Simulation summary

1. strontium selenite (P21/m, monoclinic): r2SCAN smallest interatomic separation 1.706 angstrom
2. ordered GaSe0.5S0.5 (P2/m, monoclinic): HISS (remark: doubtful) electron band mass 0.24 m0
3. Ba2BiFeO6 (Fm-3m, cubic): r2SCAN (remark: not the ground state) net spin moment 0.30 Bohr magnetons per atom
4. Zn3Se2Te (P3m1), Cl substituting for Se (site 1 of 2), 1 in 8: HSE06 calculated maximum bandgap in the neighbourhood of the Fermi energy 1.237 eV, calculated energy gap between occupied and unoccupied states 0.000 eV